| Formula | Space group | Case | Functional | Result |
|---|---|---|---|---|
| InGa₂SbAs₂(112̄0) surface | P3m1, #156 | slab thickness = 4.3 Å | MACE-MPA-0 (machine-learned potential) | γ_surf 0.40 J m-2 |
| SnSiO4 | P-421m | (100) surface, 6.8 Å film | PBE | ionisation energy 7.66 eV |
| SnZnSe₂ | R3m, #160 | - | PBE+D3(BJ) | lowest optical phonon frequency at Γ (imaginary shown as negative) 35.79 1/cm |
| CaNiZnP₂(100) surface | I4̄m2, #119 | slab thickness = 3.9 Å | r2SCAN | work function φ 4.35 eV |